In2BiAs in I-42d by r2SCAN+rVV10 → density 6.54 g/cc, formation energy ΔEcp relative to the most competing phases 20 meV/atom, atomisation energy per atom 2.91 eV per atom, total DOS at the Fermi energy 0.00 per eV per atom
CuFeSc2O5 in Pmma by r2SCAN+U → magnetization M 0.00 μ_B/atom
Ba12Lu5Bi9O42 in C2/m by r2SCANh → calculated smallest direct gap 1.05 eV, density 7.97 g/cc, formation energy ΔEcp relative to the most competing phases 38 meV/atom
Mg2VSe4F in P-1 by r2SCAN+rVV10 → density 4.54 g/cc, formation energy ΔEcp relative to the most competing phases 173 meV/atom, atomisation energy per atom 3.97 eV per atom
silver titanyl phosphate in C2/c, spin-unpolarized by r2SCAN+rVV10 → formation enthalpy -2.40 eV per atom
CoIr2S5 in P63/mmc by r2SCAN+rVV10 → calculated bandgap 0.00 eV
MgZn4Te4Se in R3m, light: 520, lifetime: 1, gap: HSE06, bands: semilocal by AMSET (on r2SCAN's bands) → electron drift mobility in the PV cell 526.1 cm²/Vs, μh in the photovoltaic cell 111.2 cm²/Vs
Cd5MnO4(OH)7F2 in P3m1 by r2SCAN+rVV10 → magnetization M 0.00 μ_B/atom
Cu2Mo2S5 in P-3m1 by r2SCAN+rVV10 → formation enthalpy -0.54 eV per atom
Nb2Mn2Fe2Si5 in Ibam by r²SCAN → formation enthalpy -0.46 eV per atom
AgIO3 in Pbca by r2SCAN+rVV10 → density 6.24 g/cc, formation energy ΔEcp relative to the most competing phases -53 meV/atom, atomisation energy per atom 3.00 eV per atom [experiment: AgIO3 (orthorhombic, Pca21): density = 5.89 g/cm³]
ScIrZnGa in F-43m by r²SCAN → volume 15.1 Å3/atom